r2SCAN+U gives BiCu2F6 in P-1 an onset of opposite-spin states below the top of the valence band of 0.30 eV and a conduction band edge splitting ΔE_c between spin channels of 2.18 eV.

r2SCAN+rVV10 predicts that U3Rb4S10 in Cmmm, no. 65 has an onset of opposite-spin states below the top of the valence band of 0.03 eV and a conduction band edge splitting ΔE_c between spin channels of 0.02 eV.

r2SCAN+U predicts that orthorhombic samarium nickelate has an onset of opposite-spin states below the top of the valence band of 0.85 eV and a conduction band edge splitting ΔE_c between spin channels of 1.48 eV.

r2SCAN+U predicts that CrK2RbF8 in P2/m, no. 10 has an onset of opposite-spin states below the top of the valence band of 1.28 eV and a conduction band edge splitting ΔE_c between spin channels of 0.03 eV.

r2SCAN+rVV10 predicts that PuNI in P4/nmm, no. 129 has an onset of opposite-spin states below the top of the valence band of 1.13 eV and a conduction band edge splitting ΔE_c between spin channels of 1.28 eV.

r2SCAN+U gives BaLa3Ti4O12 in P1 an onset of opposite-spin states below the top of the valence band of 3.09 eV and a conduction band edge splitting ΔE_c between spin channels of 0.06 eV.